Formula; Method; Remark; low-frequency dielectric constant
a-HfO2–GeO2–ZnO (53 mol% HfO2, 28 mol% GeO2, 19 mol% ZnO); r²SCAN; a learned potential made the glass; 14.8
a-GeO2–ZrO2–HfO2 (52 mol% GeO2, 30 mol% ZrO2, 18 mol% HfO2); r²SCAN; a learned potential made the glass; 13.7